DFT results

SrFeO2Cl (C2/m, No. 12) | HSE12s (remark: not the ground state) | calculated bandgap energy: 3.8 eV
CaNi2SiAs (I4mm, No. 107) | r²SCAN+rVV10 | calculated bandgap energy: 0.0 eV
Cu2C2N2SeS (Pm, No. 6) | rev-vdW-DF2 | calculated bandgap energy: 1.9 eV
Sc2GeS (R-3m), (10-10) surface, 4.3 Å film | HISS+SOC | calculated bandgap energy: 0.0 eV
Ca2AsI (R-3m) | r²SCAN | calculated bandgap energy: 1.9 eV
Sc2Te (scandium telluride), (100)-oriented film, approximately 8 Å thick | LDA | calculated bandgap energy: 0.0 eV
IrBiS (iridium bismuth sulfide) (Pca21, No. 29), (100) facet, 6.1 Å thin film | HSE06 | calculated bandgap energy: 0.7 eV
Sr2Cu, (110) film, about 8 Å thick, with Mg for the outermost Cu | r²SCAN | calculated bandgap energy: 0.0 eV
CsRbLi2Mo2O8 (P3, No. 143) | DD-r²SCANH | calculated bandgap energy: 8.6 eV
Cd2ZnS2Te (Imm2) | r²SCAN-L | calculated bandgap energy: 0.8 eV
Co-Pt-Ni compound CoPt2Ni, (100)-oriented film, t_film ≈ 9 Å, surface ∥ parent {110}_tet | HISS | calculated bandgap energy: 0.0 eV
Nb-Ru compound NbRu3 (P63/mmc, No. 194) | HSE06 | calculated bandgap energy: 0.0 eV [observed: NbRu3 (phase not stated): band gap 0 eV (a metal, no gap)]